Simulation summary

Compound & Symmetry & System & Method & Remark & Energy relative to the unstrained cell [meV/atom] \\
\hline
Ag6InSn & P4/mmm & +3% biaxial strain in the (001) plane & DFT (PBE) & doubtful & 3.267 \\